Calculated properties

[PBE0-D3(BJ)] the gas-phase reaction Nb(NtBu)(NEt2)3 → Nb(NtBu)(NHEt)(NEt2)2 + C2H4 (remark: not checked against measurements): heat of reaction at 298 K (ΔH, negative if exothermic) = 92.9 kJ/mol, entropy of reaction at 298 K and 1 bar = 174 J/(mol K)
[rev-vdW-DF2//PBE0-D3(BJ)] the gas-phase reaction CH3CH(CH3)NCH2 → CH3CHNCH2 + CH3 (remark: not checked against measurements): ΔH_rxn at 298 K = 298.5 kJ/mol
[ωB97M-V//ωB97X-D3(BJ)] the gas-phase abstraction Ru(PhEt)(chd) + H → Ru(cyclo[C(CH2CH2)CHCHCHCHCH])(chd) + H2, PhEt: ethylbenzene, chd: 1,3-cyclohexadiene (remark: this method missed its lab check on transition metals' reaction enthalpies): heat of reaction ΔH at 298 K = -8.9 kJ/mol, molar Gibbs energy change on reaction at 100 °C and a pressure of 1 bar = -17.0 kJ/mol, molar Gibbs energy change on reaction at 200 °C and a pressure of 1 bar = -19.8 kJ/mol, molar Gibbs energy change on reaction at 300 °C and a pressure of 1 bar = -22.8 kJ/mol, molar Gibbs energy change on reaction at 400 °C and a pressure of 1 bar = -26.0 kJ/mol
[PBE0-D3(BJ)//ωB97X-D3(BJ)] gas-phase reaction Hf(CH3)2Cp2 + cyclo[NHSiH2NHSiH2] → Hf(NHSiH2NHSiH2CH3)(CH3)Cp2, second reactant: a molecular model of a silazane ring of two Si; surface modeled: silicon nitride (remark: not checked against measurements; a structure keeps a stray imaginary mode): heat of reaction ΔH at 298 K = -156.8 kJ/mol
[PW6B95-D3(BJ)//ωB97X-D3(BJ)] SiH₃N(CH₃)₂ + OH → SiH₃N(CH₂)(CH₃) + H₂O (abstraction, gas phase): heat of reaction ΔH at 298 K = -110.0 kJ/mol
[rev-vdW-DF2//PBE0-D3(BJ)] gas-phase reaction WO2Cl2 → WOCl2 + O (remark: not checked against measurements; a ground state's spin is unsure): ΔH_rxn at 298 K = 742.7 kJ/mol
[PBE0-D3(BJ)] the gas-phase reaction Ru(EtCp)Me(CO)2 + NH3 → RuMe(NH2)(CO)2 + EtCpH (remark: not checked against measurements): heat of reaction at 298 K (ΔH, negative if exothermic) = 206.5 kJ/mol, entropy of reaction at 298 K and 1 bar = 51 J/(mol K)
[PBE0-D3(BJ)] gas-phase reaction Al(C2H5)2(hfac) → Al(C2H5)2 + hfac, hfac: hexafluoroacetylacetonate (remark: not checked against measurements): ΔH_rxn at 298 K = 568.8 kJ/mol, entropy of reaction at 298 K and 1 bar = 233 J/(mol K)
[ωB97M(2)//PBE0-D3(BJ)] gas-phase reaction Li(Me-amd) + H2O → Li(OH) + HMe-amd, Me-amd: N,N'-dimethylacetamidinato (remark: not checked against measurements): heat of reaction at 298 K (ΔH, negative if exothermic) = 35.0 kJ/mol
[CCSD(T)//PBE0-D3(BJ)] the gas-phase reaction Si(nBu)F3 → SiHF3 + C4H8, C4H8: 1-butene (remark: not checked against measurements): heat of reaction at 298 K (ΔH, negative if exothermic) = 129.8 kJ/mol
[PBE0-D3(BJ)] the gas-phase reaction Mo(NtBu)2(StBu)2 + NH3 → Mo(NtBu)2(NH2)(StBu) + tBuSH (remark: not checked against measurements): heat of reaction at 298 K (ΔH, negative if exothermic) = 56.9 kJ/mol, entropy of reaction at 298 K and 1 bar = 50 J/(mol K)
[ωB97M(2)//PBE0-D3(BJ)] gas-phase reaction SiH(NMe2)3 + NH3 → Si(NH2)(NMe2)3 + H2: heat of reaction at 298 K (ΔH, negative if exothermic) = -53.7 kJ/mol
[CCSD(T)//ωB97X-D3(BJ)] the gas-phase silylation NiCl2 + Si2H6 → Ni(SiH3)Cl + SiH3Cl (remark: not checked against measurements; a large T1 diagnostic): heat of reaction ΔH at 298 K = 46.4 kJ/mol
[PBE0-D3(BJ)] gas-phase reaction SiH3(NSi2H6) + NH3 → SiH2(NH2)(NSi2H6) + H2, NSi2H6: disilylamido: heat of reaction at 298 K (ΔH, negative if exothermic) = -50.3 kJ/mol, entropy of reaction at 298 K and 1 bar = -18 J/(mol K)
[PW6B95-D3(BJ)//ωB97X-D3(BJ)] the gas-phase oxidative addition Rh(CH2CHCH2)(CO) + CH3CH2I → Rh(CH2CHCH2)(C2H5)I(CO) (remark: the same calculation in ωB97M-V missed its lab check on transition metals' reaction enthalpies): heat of reaction ΔH at 298 K = -130.6 kJ/mol
[CCSD(T)//PBE0-D3(BJ)] gas-phase reaction Al(CH3)Br2 → AlBr + CH3Br (remark: not checked against measurements): ΔH_rxn at 298 K = 279.9 kJ/mol
[r²SCAN-D4//PBE0-D3(BJ)] gas-phase reaction InCl2(NHMe) → InHCl2 + HN=CH2 (remark: not checked against measurements): heat of reaction at 298 K (ΔH, negative if exothermic) = 111.3 kJ/mol
[ωB97M(2)//PBE0-D3(BJ)] gas-phase reaction AlH(CH3)Cl → Al(CH3) + HCl (remark: the same calculation in ωB97M-V missed its lab check): ΔH_rxn at 298 K = 268.9 kJ/mol
[ωB97M-V//ωB97X-D3(BJ)] gas-phase reaction Hf(MeCp)2(CH3)2 + Si(NH2)4 → Hf(MeCp)2(CH3)(NH2) + Si(CH3)(NH2)3, second reactant: a molecular model of an amino group; surface modeled: silicon nitride (remark: not checked against measurements): heat of reaction ΔH at 298 K = -31.7 kJ/mol, molar Gibbs energy change on reaction at 100 °C and a pressure of 1 bar = -41.4 kJ/mol, molar Gibbs energy change on reaction at 200 °C and a pressure of 1 bar = -43.7 kJ/mol, molar Gibbs energy change on reaction at 300 °C and a pressure of 1 bar = -46.0 kJ/mol, molar Gibbs energy change on reaction at 400 °C and a pressure of 1 bar = -48.3 kJ/mol
[CCSD(T)//PBE0-D3(BJ)] the gas-phase reaction SiMe3(iPr) → SiHMe3 + propene (remark: not checked against measurements): heat of reaction at 298 K (ΔH, negative if exothermic) = 111.2 kJ/mol
[PW6B95-D3(BJ)//ωB97X-D3(BJ)] gas-phase ligand exchange Pt(CH3)2(cod) + Si2H6 → PtH(CH3)(cod) + CH3SiH2SiH3, cod: 1,5-cyclooctadiene (remark: not checked against measurements): heat of reaction ΔH at 298 K = -34.0 kJ/mol
[PW6B95-D3(BJ)//ωB97X-D3(BJ)] gas-phase reaction Ni(CH₂CHCH₂)₂ + N₂H₄ → Ni(CH₂CHCH₂)(NH₂NH) + CH₃CHCH₂ (remark: the same calculation in ωB97M-V missed its lab check on transition metals' reaction enthalpies): heat of reaction ΔH at 298 K = 10.3 kJ/mol
[r²SCAN+rVV10//PBE0-D3(BJ)] gas-phase reaction (CH3)3CNH2 → CH3C(CH3)NH2 + CH3: ΔH_rxn at 298 K = 303.7 kJ/mol
[CCSD(T)//ωB97X-D3(BJ)] the gas-phase abstraction MoO2F2 + CH3 → MoO2F + CH3F (remark: the same calculation in ωB97M-V missed its lab check on transition metals' reaction enthalpies): heat of reaction ΔH at 298 K = 84.9 kJ/mol
[PBE0-D3(BJ)] gas-phase reaction AlCl2(O2CH) → AlHCl2 + CO2 (remark: not checked against measurements): heat of reaction at 298 K (ΔH, negative if exothermic) = 173.7 kJ/mol, entropy of reaction at 298 K and 1 bar = 155 J/(mol K)
[PBE0-D3(BJ)] the gas-phase reaction Ti(C5Me5)(OMe)3 + NH3 → Ti(C5Me5)(NH2)(OMe)2 + MeOH (remark: not checked against measurements): heat of reaction at 298 K (ΔH, negative if exothermic) = 61.7 kJ/mol, entropy of reaction at 298 K and 1 bar = 17 J/(mol K)
[ωB97M-V//PBE0-D3(BJ)] gas-phase reaction AsH2(NEt2) → AsH3 + EtN=CHMe (remark: not checked against measurements): heat of reaction at 298 K (ΔH, negative if exothermic) = 37.1 kJ/mol, ΔG (298 K, 1 bar) = -12 kJ/mol, ΔG (500 K, 1 bar) = -46 kJ/mol, ΔG (700 K, 1 bar) = -80 kJ/mol
[r²SCAN-D4//ωB97X-D3(BJ)] the gas-phase reaction CH3CH2OH + Si(CH3)(OSiH3)3 → CH4 + Si(OSiH3)3(OCH2CH3), second reactant: a molecular model of a methyl; surface modeled: a low-k organosilicate (remark: not checked against measurements): heat of reaction ΔH at 298 K = -115.8 kJ/mol
[r²SCAN-D4//ωB97X-D3(BJ)] gas-phase reaction HCl + Si(OH)3(Si(OH)3) → SiH(OH)3 + SiCl(OH)3, second reactant: a molecular model of an oxygen vacancy, which is an Si-Si bond; surface modeled: silica (remark: not checked against measurements): heat of reaction ΔH at 298 K = -122.3 kJ/mol
[r²SCAN-D4//PBE0-D3(BJ)] the gas-phase reaction AlH(CH3)2 → AlH(CH2) + CH4 (remark: not checked against measurements): ΔH_rxn at 298 K = 261.6 kJ/mol
[PBE0-D3(BJ)] gas-phase reaction SiH3(NsBu2) + HF → SiH3F + HNsBu2 (remark: not checked against measurements): heat of reaction at 298 K (ΔH, negative if exothermic) = -78.4 kJ/mol, entropy of reaction at 298 K and 1 bar = 23 J/(mol K)
[rev-vdW-DF2//PBE0-D3(BJ)] gas-phase reaction Sc(MeCp)3 → Sc(cyclo[C(CH2)CHCHCHCH])(MeCp) + cyclo[C(CH3)CHCH2CHCH] (remark: not checked against measurements): ΔH_rxn at 298 K = 180.5 kJ/mol